Calculated properties

According to DFT-r2SCAN, BaCu2Ge (C2/m) has a density of states within about 0.4 eV of the Fermi energy of 0.386 states/eV per atom.
At the DFT-r2SCAN level, the VWMoRu (110) surface (F$\bar{4}$3m) (thickness t = 4.3 Å) shows an E$_{vac}$ − E$_F$ of 4.51 eV.
According to DFT-PBEsol, Ti$_3$FePd$_{12}$ (P$\bar{6}$m2) (remark: doubtful: the average over energy may be far from the value at the Fermi level itself, and can even change the other way) has a density of states within about 0.4 eV of the Fermi energy of 0.577 states/eV per atom and a spin polarisation of the electronic states near the Fermi level of -16.47 %.
According to DFT-r2SCAN, Au2AgZn (R-3m) has a density of states within about 0.2 eV of the Fermi energy of 0.245 states/eV per atom and an average Fermi velocity of 12.11 10⁵ m/s.
According to DFT-HSE06, the point defect $\mathrm{B_{C}}$ (site 3 of 5) in HfZr$_3$MoC$_5$ (R3m) (1 out of 15) has a substitution energy of 1.33 eV.
According to PET-OMat-S (machine-learned potential), ScHf$_5$C$_6$ (C2/m) has a heat of formation of -0.90 eV per atom.
According to r2SCAN+rVV10, the neutral point defect $\mathrm{Vac_{Al}}$ (site 1 of 3) in CoPtNi$_3$Al$_3$ (P4mm) (32 atoms per supercell) has a density of states within about 0.4 eV of the Fermi energy of 0.659 states/eV per atom.
According to DFT-r2SCAN, the (110) surface of TaCoNiAl (F-43m) (4.2 Å film) has a surface energy per unit area of 2.18 J m-2.
According to r2SCAN+SOC, the (010) surface of Ta5W (Cmmm) (13.8 Å film) (remark: doubtful: it includes the strain energy of another functional's geometry) has a surface energy per unit area of 2.65 J m-2.
According to DFT-PBEsol, the Mn$_5$Ge (100) surface (Cmmm) (thickness t = 3.7 Å) (remark: doubtful) has a total magnetic moment per atom of 1.25 μB/atom.
At the SOGGA level, the (110) surface of Pb4GeSe5 (I4) (13.4 Å film) shows an E$_{vac}$ − E$_{VBM}$ of 4.40 eV.
At the MACE-MPA-0 (machine-learned potential) level, Au$_3$Al$_3$Se$_5$S (Cm) shows a v$_t$ (polycrystal) of 1.729 km s⁻¹ and a Debye temperature Θ$_D$ from the average sound velocity of 204.2 K.
According to MVS, a neutral Ru vacancy in ZrRuAu2 (P4/mmm) (32-atom cell) (remark: doubtful) has a density of states within about 0.4 eV of the Fermi energy of 0.486 states/eV per atom.
At the r2SCAN+SOC level, the point defect $\mathrm{Sc_{Pt}}$ in L12 TiPt$_3$ (1 out of 24) shows a density of states within about 0.4 eV of the Fermi energy of 0.675 states/eV per atom.
According to rev-vdW-DF2, HgSnBi$_2$ (R$\bar{3}$m) (remark: without LO-TO splitting) has a maximum zone-center phonon frequency (no LO-TO splitting) of 94 cm-1.
According to TM, a neutral C vacancy (site 5 of 5) in Zr3TiMoC5 (Cm) (30-atom cell, from the pure elements) (remark: doubtful: it includes the strain energy of another functional's geometry) has an E$_f$ of -0.50 eV.